Nb2Ni3RhAl6 (I4mm, No. 107); PBEsol; atomic volume 13.5 Å^3/atom
MgCdSSe (Pmm2, No. 25); PBEsol; atomic volume 25.3 Å^3/atom